DFT results

Within DFT (r2SCAN), Sc6Ge2AsS3 (C2/m) is found to have a second-order elastic constant C44 of 78.4 GPa, a second-order elastic constant C55 of 53.8 GPa, a second-order elastic constant C66 of 53.0 GPa, a second-order elastic constant C15 of 11.6 GPa, a second-order elastic constant C25 of -5.6 GPa and a second-order elastic constant C35 of -6.5 GPa.
Within DFT (r2SCAN), monoclinic AuF4Pd (C2/c, #15) is found to have a second-order elastic constant C46 of 11.8 GPa.
Mn5Co4Ru (P4/mmm) was studied in DFT (r2SCAN), where its second-order elastic constant C11 equals 319 GPa, its second-order elastic constant C12 equals 143 GPa, its second-order elastic constant C13 equals 148 GPa, its second-order elastic constant C33 equals 287 GPa, its second-order elastic constant C44 equals 141 GPa and its second-order elastic constant C66 equals 138 GPa.
tetragonal Cr3Ir4V (I4/mmm, #139) was studied in DFT (r2SCAN), where its second-order elastic constant C11 equals 349 GPa, its second-order elastic constant C12 equals 164 GPa, its second-order elastic constant C13 equals 190 GPa, its second-order elastic constant C33 equals 372 GPa, its second-order elastic constant C44 equals 175 GPa and its second-order elastic constant C66 equals 202 GPa.
rhombohedral Ba4SrTe5 (R-3m, #166) was studied in r2SCAN+rVV10, where its second-order elastic constant C11 equals 57.2 GPa, its second-order elastic constant C12 equals 17.1 GPa, its second-order elastic constant C13 equals 24.9 GPa, its second-order elastic constant C33 equals 50.2 GPa, its second-order elastic constant C44 equals 28.1 GPa and its second-order elastic constant C14 equals 10.9 GPa.
Within DFT (r2SCAN), tetragonal Au2PtZn3 (P4/mmm, #123) is found to have a second-order elastic constant C11 of 156 GPa, a second-order elastic constant C12 of 154 GPa, a second-order elastic constant C13 of 144 GPa, a second-order elastic constant C33 of 159 GPa, a second-order elastic constant C44 of 52.2 GPa and a second-order elastic constant C66 of 44.8 GPa.
orthorhombic CdO4S (Cmcm, #63) was studied in DFT (r2SCAN), where its second-order elastic constant C11 equals 155 GPa, its second-order elastic constant C12 equals 39.8 GPa, its second-order elastic constant C13 equals 69.4 GPa, its second-order elastic constant C22 equals 72.4 GPa, its second-order elastic constant C23 equals 33.8 GPa and its second-order elastic constant C33 equals 99.7 GPa.
triclinic C3H7O2N (P-1, #2) was studied in r2SCAN+rVV10, where its second-order elastic constant C11 equals 32.2 GPa, its second-order elastic constant C12 equals 8.3 GPa, its second-order elastic constant C13 equals -0.2 GPa, its second-order elastic constant C22 equals 26.7 GPa, its second-order elastic constant C23 equals 11.3 GPa and its second-order elastic constant C33 equals 16.3 GPa.
monoclinic La5N6Y (C2/m, #12) was studied in DFT (r2SCAN), where its second-order elastic constant C11 equals 239 GPa, its second-order elastic constant C12 equals 85.1 GPa, its second-order elastic constant C13 equals 81.2 GPa, its second-order elastic constant C22 equals 236 GPa, its second-order elastic constant C23 equals 81.7 GPa and its second-order elastic constant C33 equals 241 GPa.
orthorhombic AuSi (Cmcm, #63) was studied in DFT (r2SCAN), where its second-order elastic constant C44 equals 59.5 GPa, its second-order elastic constant C55 equals 17.4 GPa and its second-order elastic constant C66 equals 24.8 GPa.
Within DFT (r2SCAN), Nb2Co3Si (P63/mmc) is found to have a second-order elastic constant C11 of 415 GPa, a second-order elastic constant C12 of 124 GPa, a second-order elastic constant C13 of 113 GPa, a second-order elastic constant C33 of 372 GPa and a second-order elastic constant C44 of 93.0 GPa.
MgCd3(SeO3)4 (P-1) was studied in DFT (r2SCAN), where its second-order elastic constant C11 equals 71.9 GPa, its second-order elastic constant C12 equals 34.7 GPa, its second-order elastic constant C13 equals 34.3 GPa, its second-order elastic constant C22 equals 87.5 GPa, its second-order elastic constant C23 equals 32.6 GPa and its second-order elastic constant C33 equals 81.7 GPa.